{"compound": "free-standing (001) slab of tetragonal (P42/nmc) Hf0.5Zr0.5O2 with 6 cation layers", "system": "indexed on a 3.6 × 3.6 × 5.2 Å cell, Hf and Zr in alternate planes, with 4 H2O taken up on each face per 26 Å² cell", "method": "r²SCAN+rVV10", "remark": "not checked against measurements; it may have no barrier to the lower form; some molecules are loosely bound and turn easily; sensitive to the arrangement of H; only metastable; the k-mesh can miss a band edge", "bulk-referenced EA on the higher-vacuum-level side of the slab [eV]": 2.78, "bulk-referenced electron affinity (lower-vacuum-level side) [eV]": 2.69}
{"compound": "bare Co(0001)", "system": "surface Co atom (bonded to 9 Co, and to Cl of the adsorbate; level with the adsorbate-free surface's top heavy atom; one of 11 alike) beside reacted SnCl4 (split into Sn (on Co) and 4 × Cl (on Co)), coverage 1.19 per nm²", "method": "PBEsol ΔSCF on r²SCAN+rVV10 geometries", "remark": "its lab check passed, but had no case like this; other products may be lower; about the mean of a spin-split line", "Co 2p3/2 BE shift from the substrate signal [eV]": -0.22}